Calculated properties

When Ge5 Pt6 (P2$_1$/m) is calculated with r2SCAN meta-GGA, the per-atom electron population of the occupied Pt(5d) states is 9.0, the DOS-weighted average of E − E$_F$ over occupied Pt 5d states is -3.95 eV, the per-atom electron population of the occupied Ge(4s) states is 1.5, the DOS-weighted average of E − E$_F$ over occupied Ge 4s states is -9.45 eV, the per-atom electron population of the occupied Ge(4p) states is 2.7 and the DOS-weighted average of E − E$_F$ over occupied Ge 4p states is -4.55 eV.